Simulation summary

Task: estimate the r2SCAN meta-GGA result for cubic lanthanum monoxide (Fm3̄m).
Answer: ω_max(Γ) of the simulation cell 339.4 cm-1

Q: What does r2SCAN meta-GGA give for triclinic ordered Ge₀.₅SiSn₀.₅PbC₂ (P1)?
A: The reciprocal of the direction-averaged inverse hole effective mass is 0.148 m_0, the ω_max(Γ) of the simulation cell is 733.3 cm-1 and the mixing enthalpy with respect to I4̄ GeSi₄C₄Sn and I4̄ GePb₄C₄Sn is 33.74 meV/atom.

Task: estimate the HSE06 hybrid DFT result for Sc2Ni2GeSi (P-6m2) (on the lattice of Nd2Ni2GeSi).
Answer: computed band-gap energy 0.00 eV

Q: What does TASK give for VCo3Al2 (P4/mmm) (-2.4% uniaxial strain along [001])?
A: The DOS within ~0.2 eV of E_F is 0.512 states/eV per atom, the electron spin polarization in an energy window around E_F is 83.63 % and the largest single-site spin moment (m_max) is 1.041 Bohr magnetons.

Task: estimate the DFT (PBEsol) result for cubic nickel copper telluride NiCuTe (F4̄3m) (P = 10 GPa) (remark: without LO-TO splitting).
Answer: maximum zone-center phonon frequency (no LO-TO splitting) 260 cm-1

Q: What does MACE-MPA-0 (machine-learned potential) give for trigonal ordered Mg₀.₂₅Cd₀.₇₅S₀.₅Te₀.₅ (P3m1)?
A: The formation energy per atom is -0.65 eV/atom.

Q: What does rMS-RPBEl give for monoclinic TaTi₃Si₂Ge₂ (Pm)?
A: The DOS within ~0.2 eV of E_F is 0.526 states/eV per atom.

Task: estimate the DFT-LDA result for CsNaTa2O6 (Fm-3m).
Answer: formation energy per atom -2.95 eV/atom

Task: estimate the r2SCAN meta-GGA result for Ca2HfZrSb3P (Pm).
Answer: DOS within ~0.4 eV of E_F 0.215 states/eV per atom, ω_max(Γ) of the simulation cell 249.8 cm-1 and mixing enthalpy with respect to P2/m Ca₂HfZrSb₄ and P2/m Ca₂HfZrP₄ 37.25 meV/atom

Q: What does HISS give for cubic ordered Y₃Sn₀.₅Ge₀.₅C (Fm3̄m)?
A: The v_L (polycrystal) is 5.854 km s⁻¹, the transverse sound velocity v_t of the polycrystalline aggregate is 3.650 km s⁻¹ and the Debye temperature Θ_D from the average sound velocity is 423.1 K.

Q: What does DFT (PBEsol) give for MgAgAlTe3 (Cm)?
A: The arithmetic mean of the Voigt and Reuss shear moduli is 13.90 GPa, the isotropic Young's modulus in the Voigt–Reuss–Hill (VRH) scheme is 37.72 GPa, the ν (Hill average) is 0.356, the v_L (polycrystal) is 3.595 km s⁻¹ and the transverse sound velocity v_t of the polycrystalline aggregate is 1.698 km s⁻¹.

Q: What does DFT-LDA give for orthorhombic YSbO₄ (Cmmm)?
A: The average electron effective mass is 0.33 m_0.